NH₃* dissociation to NH₂* + H* on the NiAl(110) surface exposing both Al and Ni | RPBE//rev-vdW-DF2 | intrinsic activation energy of the surface step, from the adsorbed reactant 1.26 eV | E_TS − E(gas-phase reactant) 0.78 eV
SiHI₂* → SiHI* + I* on Mo(111) | RPBE//rev-vdW-DF2 (remark: the saddle is mainly another motion than the bond's breaking; a reactant or product has no intact minimum; further bonds break past the saddle) | intrinsic activation energy of the surface step, from the adsorbed reactant 0.08 eV
the reaction CHC* → CH* + C* on Ru(0001) precovered with 3.9 O per nm², 1.02 nm² cell | RPBE//rev-vdW-DF2 | intrinsic activation energy of the surface step, from the adsorbed reactant 1.23 eV | reverse activation barrier from the separately adsorbed products 0.93 eV | transition-state energy relative to that on the clean surface, both referenced to the gas phase 0.85 eV
dissociation of adsorbed CHC into adsorbed C2 and an adsorbed H atom on Si-terminated PtSi(011) (axes b < a < c) | optB88-vdW//rev-vdW-DF2 (remark: the same calculation in rev-vdW-DF2 missed its lab check) | intrinsic activation energy of the surface step, from the adsorbed reactant 2.06 eV
elementary step *Ti(NH)F₃ → *Ti(HF)NF₂ on the N/Ti-terminated (100) surface of TiN | r2SCAN+rVV10//rev-vdW-DF2 (remark: the same calculation in rev-vdW-DF2 missed its lab check) | intrinsic activation energy of the surface step, from the adsorbed reactant 2.65 eV
the reaction RhCp(CO)2* → Rh(CO)2* + (Cp)* on Rh(111) precovered with 1.9 (Cp) per nm², 1.57 nm² cell | optB88-vdW//rev-vdW-DF2 (remark: the same calculation in rev-vdW-DF2 missed its lab check on clean surfaces' barriers; DFT didn't follow the whole path) | intrinsic activation energy of the surface step, from the adsorbed reactant 1.05 eV | E_TS − E(gas-phase reactant) -2.18 eV
the reaction CH2CCH2* → CH2CCH* + H* on Al-terminated θ-CuAl2(001) | r2SCAN+rVV10//rev-vdW-DF2 (remark: the same calculation in rev-vdW-DF2 missed its lab check; the surface itself rearranges) | intrinsic activation energy of the surface step, from the adsorbed reactant 1.56 eV | E_TS − E(gas-phase reactant) -0.87 eV
the reaction CH3NH* → CH3* + NH* on W(110) | RPBE//rev-vdW-DF2 | intrinsic activation energy of the surface step, from the adsorbed reactant 1.36 eV
elementary step CH₃NH₂* + * → CH₂NH₂* + H* on Al₃Ti(110) with Al termination | rev-vdW-DF2 (remark: this method missed its lab check) | intrinsic activation energy of the surface step, from the adsorbed reactant 1.67 eV | E_TS − E(gas-phase reactant) 0.63 eV
SiCl₃OH* dissociation to SiCl₂OH* + Cl* over the Ru/Si-terminated CsCl-type RuSi(110) slab | r2SCAN+rVV10//rev-vdW-DF2 (remark: the same calculation in rev-vdW-DF2 missed its lab check) | intrinsic activation energy of the surface step, from the adsorbed reactant 0.85 eV | E_TS − E(gas-phase reactant) 0.13 eV
the reaction CHCNCH* → CHCNC* + H* on Al/Ir-terminated IrAl(110) | optB88-vdW//rev-vdW-DF2 (remark: the same calculation in rev-vdW-DF2 missed its lab check) | intrinsic activation energy of the surface step, from the adsorbed reactant 1.33 eV
the reaction Ta(NH)Cl4* → Ta(HCl)NCl3* on N-terminated ε-TaN(10-11) | r2SCAN+rVV10//rev-vdW-DF2 (remark: the same calculation in rev-vdW-DF2 missed its lab check; a bond is so stretched that an adsorbate may be little more than its pieces; the barrier may be too low, as DFT didn't follow the whole path; the barrier may be far too high, as the path may not begin at the reactant's lowest pose) | intrinsic activation energy of the surface step, from the adsorbed reactant 2.76 eV
Mo(OH)N* dissociation to MoON* and H* on the Mo/N termination of β-Mo₂N(001) | rev-vdW-DF2 (remark: this method missed its lab check) | intrinsic activation energy of the surface step, from the adsorbed reactant 1.20 eV
cleavage of a bond to H in SiHOCH(CH₂N(CH₃)₂)(CH₃)* forming SiOCH(CH₂N(CH₃)₂)(CH₃)* and H* on copper (111) | RPBE//rev-vdW-DF2 (remark: a lower path, on which other bonds change too, may exist) | intrinsic activation energy of the surface step, from the adsorbed reactant 0.46 eV
N(CH₃)₂* dissociation to CH₃NCH₂* + H* on the Al₃Sc(111) surface exposing both Al and Sc | r2SCAN+rVV10//rev-vdW-DF2 (remark: the same calculation in rev-vdW-DF2 missed its lab check) | intrinsic activation energy of the surface step, from the adsorbed reactant 0.83 eV
reaction NiCp2* → Ni(Cp)* + (Cp)* on Ni/Si-terminated NiSi(111) precovered with 1.9 (Cp) per nm², 1.54 nm² surface supercell | r2SCAN+rVV10//rev-vdW-DF2 (remark: the same calculation in rev-vdW-DF2 missed its lab check on clean surfaces' barriers; DFT didn't follow the whole path) | intrinsic activation energy of the surface step, from the adsorbed reactant 1.08 eV
elementary step CH₂NH₂* + * → CHNH₂* + H* on NiSi₂(111) with Si termination | r2SCAN+rVV10//rev-vdW-DF2 (remark: the same calculation in rev-vdW-DF2 missed its lab check) | intrinsic activation energy of the surface step, from the adsorbed reactant 1.40 eV
reaction C2* → 2 C* on Si-terminated C54-TiSi2(111) | optB88-vdW//rev-vdW-DF2 (remark: the same calculation in rev-vdW-DF2 missed its lab check) | intrinsic activation energy of the surface step, from the adsorbed reactant 0.94 eV
elementary step CHCHCC* → C₂H₂* + C2* on RhAl(110) with mixed Al/Rh termination | RPBE//rev-vdW-DF2 | intrinsic activation energy of the surface step, from the adsorbed reactant 1.60 eV
reaction Co(Cp)* → Co* + (Cp)* on Si-terminated CoSi2(111) | RPBE//rev-vdW-DF2 | intrinsic activation energy of the surface step, from the adsorbed reactant 1.48 eV
the reaction CH3NH* → CH3N* + H* on Si-terminated tetragonal MoSi2(112) | optB88-vdW//rev-vdW-DF2 (remark: the same calculation in rev-vdW-DF2 missed its lab check) | intrinsic activation energy of the surface step, from the adsorbed reactant 1.64 eV
elementary step SiH₂OH* + * → SiHOH* + H* on Mo₃Si(110) with Si termination | RPBE//rev-vdW-DF2 (remark: the top lies below the separated reactants or products) | intrinsic activation energy of the surface step, from the adsorbed reactant 0.09 eV
HCO(ads) → CO(ads) + H(ads) on Ni-terminated δ-Ni₂Si(100) (axes b < a < c) | optB88-vdW//rev-vdW-DF2 (remark: the same calculation in rev-vdW-DF2 missed its lab check) | intrinsic activation energy of the surface step, from the adsorbed reactant 0.86 eV
the reaction TaCp2* → Ta(Cp)* + (Cp)* on Si-terminated TaSi2(10-12) | rev-vdW-DF2 (remark: this method missed its lab check; the surface itself rearranges; the barrier may be far too high, as the path may not begin at the reactant's lowest pose) | intrinsic activation energy of the surface step, from the adsorbed reactant 0.37 eV